First-principles data

K1 La1 Te2(0001) in #166 by r²SCAN (remark: may be polar) → surface energy 0.83 J/m²
Au1 Te2 Y1 in #8 by r2SCAN+rVV10 → density 7.53 g/cm³, energy above competing phases 43 meV/atom, cohesive energy 4.32 eV/atom
Pd9 Sc2 Ta1 in #123 by r²SCAN → calculated band gap 0.00 eV
Gd2Si2O7 (gadolinium disilicate) in #2 by r2SCAN+U ΔSCF, scaled to measurement → estimated energy of Ce³⁺'s lowest 4f-5d absorption 3.64 eV
Ge3 La1(10-14) in #166 by r²SCAN → surface energy 0.59 J/m²
Ge1 Si3 in #51 by r2SCAN+rVV10 → bulk modulus 92 GPa
Cd1 Mg1 S2 in #33 by HSE06 → volume 24.0 Å³ per atom
cubic perovskite RbPaO3 by r2SCAN+rVV10 → volume 16.7 Å³ per atom
ZnAl4SiAs6 in I-42d by the study of doping limits (r2SCAN, against HSE06's band edges) → p-type doping limit above the valence-band top 0.28 eV, n-type doping limit below the conduction-band bottom 0.77 eV, lower doping limit 0.28 eV
Al5 Be1 Li4 Mg4 Na1 Te20 Zn5 in #1 by r²SCAN → shear modulus 16 GPa, Young's modulus 43 GPa
As1 Cu1 Ge1 S1 in #160 by HSE06 → volume 20.3 Å³ per atom
Ga1 Hg1 Li1 S8 Se2 Zn7 in #4 by r2SCAN+rVV10 → density 4.64 g/cm³, cohesive energy 3.25 eV/atom